DFT results

ωB97X-D3(BJ) gives the pre-reaction complex of the gas-phase protolysis HfF4 + CH3CH(CH3)OH → Hf(CH3CH(CH3)O)F3 + HF (singlet) a H–F distance (bond formed in the reaction) of 2.34 angstrom and a H-F Mayer bond order (bond formed by the reaction) of 0.00.

ωB97X-D3(BJ) gives the reactant complex of the gas-phase protolysis PtF6 + CH3CH2OH → Pt(CH3CH2O)F5 + HF (triplet) a H–F distance (bond formed in the reaction) of 1.18 angstrom and a H-F Mayer bond order (bond formed by the reaction) of 0.46.

ωB97X-D3(BJ) predicts that the transition state of the gas-phase silylation InF3 + SiH2Cl2 → In(SiHCl2)F2 + HF (singlet path) has a length of the developing hydrogen–fluorine bond of 1.13 angstrom and a Mayer's bond order for the nascent hydrogen-fluorine bond of 0.49.

ωB97X-D3(BJ) predicts that the transition state of the gas-phase protolysis AlF3 + HBr → AlBrF2 + HF (singlet path) has a length of the developing hydrogen–fluorine bond of 1.29 angstrom and a Mayer's bond order for the nascent hydrogen-fluorine bond of 0.30.